DFT results

DFT (LDA) run on ZnMg6S7 (I-4m2, no. 119) finished: formation enthalpy = -1.42 eV per atom
DFT-PBE run on PtPdNi2Ge4 (Pm) (remark: doubtful: it includes the strain energy of another functional's geometry) finished: formation enthalpy = -0.35 eV per atom
PBEsol+D3(BJ) run on LiHS (Pmc21) (remark: doubtful: it includes the strain energy of another functional's geometry) finished: formation enthalpy = -0.85 eV per atom; vs measured: LiHS (phase not stated): formation enthalpy = -254.4 kJ/mol
DFT-PBE run on Al3CuLa (I4mm, no. 107) finished: formation enthalpy = -0.49 eV per atom